Compound  Space group  Functional  Remark  Mean electron mass [electron masses]
Ag2ZnSiSe4  I-4, No. 82  MS-PBEl  -  0.12
ordered Hf0.5Ti0.5NBr  P2/m, No. 10  DFT (LDA)  -  1.30
Sc6YGaO12  R-3  r2SCAN+D3(BJ)  -  1.85
Hf2SnTiO8  Cmm2  DFT-PBEsol  -  0.91
MgAg2SiTe4  I-4, No. 82  DFT-PBEsol  -  0.10
NaIrTe2  P-3m1, No. 164  DFT-r2SCAN  -  0.26
AlPS2Se2  P1  DFT-PBEsol  -  0.64
LiCa2AgBr6  R3, No. 146  DFT-PBEsol  -  0.35
La2Al2Se3S  Pm  AM05  -  0.62
arsenic(III) oxychloride  P4/nmm, No. 129  SCAN+rVV10  -  0.33
RbTlSe  R3m, No. 160  DFT-PBEsol  -  0.56
ScHfNO2  I2_12_12_1, No. 24  DFT-PBEsol  -  0.60
InGa2BAs3P  Cm, No. 8  HSEsol+SOC  -  0.14
Pb2AuI7  P-1, No. 2  SG4  doubtful  0.46
CdIn2Te2Se2  C2  DFT-PBEsol  -  0.09
MgAl2SnAs4  I-42m  r2SCAN+D3(BJ)  -  0.35
ZnGeS2  P3m1  DFT (LDA)  -  0.31
CoCr2SnO6  R3  DFT-r2SCAN  doubtful  9.33
Mn3HgTe4  P1, No. 1  HSE12s  -  0.20
In5GaAs3PSb2  P1  HISS  -  0.05
AuAl3As2Se2  P-4m2, No. 115  v2-sregTM  -  0.13
Cd2HgSSe2  P3m1, No. 156  HISS+SOC  -  0.10
CaMgTe2  R-3m, No. 166  DFT-PBEsol  -  0.33
ordered AlSiAs0.75P0.25  Cm, No. 8  rev-vdW-DF2  doubtful  0.37
HfSnS4  Pnc2, No. 30  MS-B86bl  doubtful: the gap is so narrow that the bands may be inverted  0.22
CsK2I3  P-3m1, No. 164  MGGAC  -  0.40
Na2CsNbO4  I-42m, No. 121  DFT (LDA)  -  0.61
ordered Sn0.1Ge0.3Si0.6  R3m, No. 160  mTASK  -  0.28
LuSc2InN4  I4/mmm, No. 139  DFT-PBEsol  -  0.28
K2NaAlF6  Fm-3m  mBJ  -  0.62
BeAlSiP3  Cc, No. 9  DFT-HSE06  doubtful  0.34
Zr3Pt4Sb4  I-42m, No. 121  DFT-r2SCAN  -  0.41